Calculated properties

crystal; symmetry; case; functional; remark; result
Ag6AsPSe8; Pm; -; DFT-LDA; doubtful: it includes the strain energy of another functional's geometry; formation energy 0.05 eV per atom
Zr4ZnCdC; P-1; -; r²SCAN; -; formation energy -0.45 eV per atom
Sc₂InTe; R3m; -; r²SCAN; -; "density of states within about 0.2 eV of the Fermi level 0.738 states/eV per atom; mean Fermi velocity 2.748 10⁵ m/s"
La4Co4AlGa; C2; on the lattice of La4Ru4AlGa; HSEsol; -; calculated band gap 0.00 eV